Within r2SCAN+rVV10, KCl₄ (space group I4₁/amd, tetragonal) is found to have a crystal density of 2.10 g/cc, a cohesive energy of 2.18 eV/atom and a density of states at the Fermi level of 0.114 per eV per atom.
Sr₂PbMoO₆ (space group C2/m, monoclinic) was studied in DFT-r2SCAN, where its crystal density equals 6.36 g/cc, its E_hull (compound itself excluded from the hull) equals 108 meV atom⁻¹ and its cohesive energy equals 5.32 eV/atom.
Within DFT-r2SCAN, LiCaCd (space group Imma, orthorhombic) is found to have a crystal density of 3.51 g/cc, an E_hull (compound itself excluded from the hull) of 3 meV atom⁻¹, a cohesive energy of 1.83 eV/atom and a density of states at the Fermi level of 0.59 per eV per atom.
Within r2SCAN+rVV10, barium thioaluminate (space group I422, tetragonal) is found to have a crystal density of 3.01 g/cc, an E_hull (compound itself excluded from the hull) of 13 meV atom⁻¹ and a cohesive energy of 4.87 eV/atom.
TaOI₂ (space group C2/m, monoclinic) was studied in r2SCAN+D4, where its crystal density equals 6.83 g/cc and its E_hull (compound itself excluded from the hull) equals -16 meV atom⁻¹.
Within r2SCAN+rVV10, CsSc₂In₃Te₈ (space group C2/m, monoclinic) is found to have a crystal density of 5.61 g/cc, an E_hull (compound itself excluded from the hull) of 32 meV atom⁻¹ and a cohesive energy of 3.55 eV/atom.
Within r2SCAN+rVV10, LuCI (space group C2/m, monoclinic) is found to have a crystal density of 7.57 g/cc, an E_hull (compound itself excluded from the hull) of 2 meV atom⁻¹, a cohesive energy of 5.56 eV/atom and a density of states at the Fermi level of 0.32 per eV per atom.
Within r2SCAN+rVV10, Y₆PdBr₁₀ (space group P1̄, triclinic) is found to have a crystal density of 4.56 g/cc, an E_hull (compound itself excluded from the hull) of 14 meV atom⁻¹ and a cohesive energy of 4.47 eV/atom.